First-principles data

| Crystal | System | Theory | ⟨vF⟩ [10⁵ m/s] |
|---|---|---|---|
| AuCu3-type LaPd₃ | (001) biaxial strain, ε = -1% | LDA (VWN) | 7.483 |